Computed values

## Hg3Zn3S4Se2 [Cm], neutral Se vacancy (next to 4 Hg), 36-atom cell
GGA-PBEsol results
average outward breathing displacement of the defect's nearest neighbours: -0.437 Å
max. displacement of host atoms: 0.815 Å